compound & symmetry & system & functional & result \\
\hline
Cs4RbCa2As3 & I4/mmm & - & RPBE & hole mass (harmonic mean over directions) 0.758 m_e \\
Ruddlesden–Popper Sr3Ti2O7 & - & point defect N_O (site 3 of 3), 14.3% N-doped & DFT-PBE & lattice constant a 3.946 Å; lattice constant c 20.64 Å; mean distance from the doped site to its 2 nearest neighbours 2.020 Å; change in volume per atom 1.403 % \\
wurtzite indium nitride & P6_3mc & (10-10) face, film thickness 6.2 Å & DFT-PBE & surface energy 1.12 J/m² \\
ordered MgAl0.5In0.5PO5 & P2_1 & - & DFT-PBEsol & formation energy -2.49 eV per atom \\
magnesium acetylide & I4/mmm & (001) face, film thickness 8.4 Å & DFT-PBE & mean distance to the nearest neighbour 1.574 Å; distance between the film's outermost nuclei 6.915 Å; shortest distance between two atoms 1.259 Å \\
In2GeSiO7 & Cm & - & TPSS & calculated band gap 2.72 eV \\
Zr2AlAsTe2 & P-4m2 & point defect Ga_Al, 1 in every 4 substituted & DFT-PBEsol & density of states within about 0.4 eV of the Fermi level 0.222 states/eV per atom \\
Ni6PSn2 & P-62m & - & DFT-PBEsol & volume 12.9 Å³ per atom \\